Computed values

A neutral As-site vacancy (VAs) (site 3 of 4) in In7PAs4Sb2 (space group #160) (42-atom cell, from the pure elements) was studied in MACE-MPA-0 (machine-learned potential), where its formation enthalpy equals 1.58 eV.
Within TM, neutral Ir on the Mn site (IrMn) in Hf3MnIr2 (space group #123) (24-atom cell, from the pure elements) (remark: doubtful: it includes the strain energy of another functional's geometry) is found to have a formation enthalpy of -0.87 eV.
Within HSE06, neutral Al on the P site (AlP) (site 4 of 6) in GaAl4BP6 (space group #1) (24-atom cell, from the pure elements) (remark: doubtful: it includes the strain energy of another functional's geometry) is found to have a formation enthalpy of 4.62 eV.
Within HSE06+D3(BJ), neutral Te on the I site (TeI) in HfTeHI (space group #160) (28-atom cell, from the pure elements) (remark: doubtful: it includes the strain energy of another functional's geometry) is found to have a formation enthalpy of 1.58 eV.
Neutral La on the Ga site (LaGa) in La5Ga2Sn (space group #140) (32-atom cell, from the pure elements) was studied in r2SCAN+rVV10 (remark: doubtful: it includes the strain energy of another functional's geometry), where its formation enthalpy equals 1.53 eV.
Within MS-B86bl, neutral Zr on the Si site (ZrSi) (site 2 of 3) in Zr2PtNi3Si4 (space group #115) (40-atom cell, from the pure elements) (remark: doubtful: it includes the strain energy of another functional's geometry) is found to have a formation enthalpy of 2.16 eV.
Within HSE06, a neutral native Te interstitial (Te_i) in AuGa5Te8 (space group #5) (56-atom cell, from the pure elements) (remark: doubtful: it includes the strain energy of another functional's geometry) is found to have a formation enthalpy of 2.05 eV.
Neutral interstitial N (N_i) in Hf4IrZn3 (space group #47) (32-atom cell, from the pure elements) was studied in optB88-vdW (remark: doubtful: it includes the strain energy of another functional's geometry), where its formation enthalpy equals -2.06 eV.
Within LDA, neutral interstitial Ne (Ne_i) in Sn3Te4 (space group #166) (28-atom cell, Sn-rich) (remark: doubtful: it includes the strain energy of another functional's geometry) is found to have a formation enthalpy of 0.41 eV.
A neutral In-on-Al antisite (5-fold site) in Sc3InAl2N6 (space group Cm) (36-atom cell, from the pure elements) was studied in LAK (remark: doubtful: it includes the strain energy of another functional's geometry), where its formation enthalpy equals 2.92 eV.
Within HSE06, neutral Ga on the Al site (GaAl) in Ga3AlNP3 (space group #156) (32-atom cell, from the pure elements) (remark: doubtful: it includes the strain energy of another functional's geometry) is found to have a formation enthalpy of 0.46 eV.
Within PBEsol, neutral Nb on the Mn site (NbMn) (site 1 of 4) in Nb3Mn8Ir (space group #156) (36-atom cell, from the pure elements) is found to have a formation enthalpy of 1.39 eV.
Neutral Sn on the Sb site (SnSb) in MnSnSb2O8 (space group #65) (24-atom cell, from the pure elements) was studied in r2SCAN-L (remark: not the ground state; doubtful: it includes the strain energy of another functional's geometry), where its formation enthalpy equals -1.37 eV.
Within r²SCAN, neutral C on the N site (CN) in a sheet of CuC4N2H4Cl2 (26-atom cell, from the pure elements) is found to have a formation enthalpy of 0.93 eV.
Within PBEsol, a neutral Lu-site vacancy (VLu) in KLuO2 (space group #166) (28-atom cell, from the pure elements) is found to have a formation enthalpy of 12.27 eV.
Neutral As on the Al site (AsAl) (site 1 of 2) in In3Ga2Al2As7 (space group #1) (28-atom cell, from the pure elements) was studied in HSE06 (remark: doubtful: it includes the strain energy of another functional's geometry), where its formation enthalpy equals 2.74 eV.
Within PBEsol+D3(BJ), a neutral Mg vacancy in MgBe2N2 (space group P-3m1) (45-atom cell, from the pure elements) (remark: doubtful: it includes the strain energy of another functional's geometry) is found to have a formation enthalpy of 5.70 eV.
Within PBEsol, a neutral Ti-site vacancy (VTi) (8-fold site) in Ti2Pd2Ni2InAl (space group #115) (32-atom cell, from the pure elements) is found to have a formation enthalpy of 2.23 eV.
A neutral S-site vacancy (VS) in CuIn2S2Se2 (space group #5) (35-atom cell, from the pure elements) was studied in HSE06 (remark: doubtful: it includes the strain energy of another functional's geometry), where its formation enthalpy equals 0.02 eV.
A neutral Tb-site vacancy (VTb) in TbFe2Si2 (space group #139) (25-atom cell, from the pure elements) was studied in r²SCAN (remark: not the ground state; doubtful: it includes the strain energy of another functional's geometry), where its formation enthalpy equals 4.08 eV.
A neutral Pt-site vacancy (VPt) in Hf6PtSn (space group #200) (32-atom cell, from the pure elements) was studied in HSE06 (remark: doubtful: it includes the strain energy of another functional's geometry), where its formation enthalpy equals 5.75 eV.
Within r²SCAN, a neutral Al vacancy in Mg2RhAl4Ge2 (space group C2/m) (36-atom cell, from the pure elements) is found to have a formation enthalpy of 1.21 eV.
Within OFR2, neutral Ru on the Ti site (RuTi) (8-fold site) in Ti3TaRu2 (space group #123) (24-atom cell, from the pure elements) (remark: doubtful: it includes the strain energy of another functional's geometry) is found to have a formation enthalpy of 2.84 eV.
Within vdW-DF3-opt2, a neutral Pb-site vacancy (VPb) (next to 4 S and 2 Se) in Pb4S3Se (space group #2) (32-atom cell, from the pure elements) (remark: doubtful: it includes the strain energy of another functional's geometry) is found to have a formation enthalpy of 2.39 eV.
A neutral Pt-site vacancy (VPt) (site 2 of 5) in Pt5Cu6 (space group #1) (33-atom cell, Pt-rich) was studied in PBEsol, where its formation enthalpy equals 1.45 eV.
A neutral Ga-site vacancy (VGa) (next to 8 Ga, 2 Hf and 2 Sc) in ScHfGa6 (space group #123) (32-atom cell, from the pure elements) was studied in r²SCAN, where its formation enthalpy equals 0.41 eV.
A neutral Ti vacancy (site 2 of 3) in Rb2Ti6O13 (space group C2/m) (42-atom cell, from the pure elements) was studied in PBEsol, where its formation enthalpy equals 15.03 eV.
Within LDA, a neutral Cu vacancy in Cu4Hf3Sn4 (space group I-42m) (33-atom cell, from the pure elements) (remark: doubtful: it includes the strain energy of another functional's geometry) is found to have a formation enthalpy of 1.43 eV.
Within PBEsol, a neutral Sn-site vacancy (VSn) (site 1 of 2) in Ag15InSn4 (space group #123) (40-atom cell, from the pure elements) is found to have a formation enthalpy of 0.94 eV.
Within vdW-DF2, a neutral Pd vacancy in Pd2AuSi4 (space group R-3m) (28-atom cell, from the pure elements) (remark: doubtful: it includes the strain energy of another functional's geometry) is found to have a formation enthalpy of -0.17 eV.
Within rMS-RPBEl, a neutral Zn-site vacancy (VZn) (site 4 of 5) in CdZn5S5Se (space group #8) (36-atom cell, from the pure elements) (remark: doubtful: it includes the strain energy of another functional's geometry) is found to have a formation enthalpy of 3.91 eV.
A neutral native Mg interstitial (Mg_i) in Mg2Pb5Se7 (space group #2) (28-atom cell, from the pure elements) was studied in HSE06 (remark: doubtful: it includes the strain energy of another functional's geometry), where its formation enthalpy equals 0.96 eV.